TASK predicts that interstitial H near the interface of amorphous Al2O3 on β-Ga2O3(-201) (0.0 Å into the β-Ga2O3 from interface 2, bonded to 1 O at charge +1, bonded to 1 Ga at charge -1) (remark: one site in one model; its depth differs with its charge; the same calculation in HSE06 missed its lab check) has a (+1/-1) trap energy level above the β-Ga$_{2}$O$_{3}$ valence band (E$_{T}$ − E$_{V}$) of 3.33 eV.